First-principles data

## C$_4$H$_{10}$Cl$_2$NOP in P2$_1$/c
r2SCAN+rVV10 results
closest H–N contact distance: 1.03 Å
closest C–H contact distance: 1.09 Å
closest P–O contact distance: 1.47 Å
closest C–N contact distance: 1.50 Å
closest P–Cl contact distance: 2.03 Å

## LaCuOTe in P4/nmm
DFT (r2SCAN) results
average Bader charge of La: 2.02 e
average Bader charge of Cu: 0.23 e
average Bader charge of O: -1.36 e
average Bader charge of Te: -0.89 e

## Ba$_2$MgO$_{12}$Te$_3$ in R$\bar{3}$m
DFT (r2SCAN) results
band-gap shift per unit pressure: 64.1 meV/GPa
theoretical slope of E$_g$ versus the natural logarithm of volume: -5.44 eV
theoretical V(∂E$_g$^dir/∂V): -5.79 eV
modulus of hydrostatic compression: 84.9 GPa

## C$_2$Sc$_3$ in R$\bar{3}$c
DFT (r2SCAN) results
imaginary part of the interband dielectric function at 3 eV: 8.8
imaginary part of the interband dielectric function at 5 eV: 7.6